Calculated properties

r2SCAN gives Ca2TiO(PO4)2 in #9 a zz component of the Ti electric-field-gradient tensor in its principal axis system of -8.40 ×10²¹ V/m², an EFG asymmetry parameter η at the Ti site of 0.34, a size of the Ti NMR quadrupolar coupling C_Q of 50.2 MHz and a maximum titanium nuclear quadrupole resonance (NQR) frequency of 10.6 MHz.
r2SCAN gives PrYCu2O4 in #164 an electron DOS mass m_de of 1.8 m_e, a conduction-band effective DOS at room temperature of 6e+19 cm⁻³, a splitting between the lowest and second-lowest conduction bands of 0.57 eV, an effective mass of holes of 3.7 m_e, an effective hole mass for density of states calculations of 11 m_e and a VB effective density of states at room temperature of 8.7e+20 cm⁻³.
HSE06 predicts that Na3LiFeH6 in R-3m has a computed band-gap energy of 3.54 eV.
r2SCAN predicts that ZrFe4Sb in F-43m has a ratio of absorption cross-section to particle volume for a small sphere suspended in water at wavelengths of 400 to 700 nm of 11 μm²/μm³ and a ratio of absorption cross-section to particle volume for a small sphere suspended in water at wavelengths of 700 to 1350 nm of 3.1 μm²/μm³.
r2SCAN gives lithium pyrophosphate (Li4P2O7) in #15 an E_f of -2.54 eV/atom.
r2SCAN predicts that Bi3(O2)(PO4)3 in #5 has a hull distance of 17 meV atom⁻¹, an atomization energy per atom of 4.70 eV/atom, a mass per unit volume of 5.60 g cm⁻³ and a DFT+SOC formation energy of -1.783 eV/atom.
r2SCAN predicts that Cs2SiH4F2 in C2/m has a 2p orbital population per F atom (occupied states) of 5.7 and a VBM-referenced center of mass of the occupied F 2p partial DOS of -4.88 eV.
r2SCAN gives Sc2MoAl3 in #166 an absorptive part of the interband relative permittivity at 3 eV of 13 and an absorptive part of the interband relative permittivity at 5 eV of 7.6.